Calculated properties

Experimentally, H2 Sr1 (distorted PbCl2 type, Pnma) has a formation enthalpy of -42.3 kcal/mol. We ran DFT-PBEsol on H2 Sr1 (Fm-3m, no. 225) and found that its ΔE_f is -0.55 eV/atom.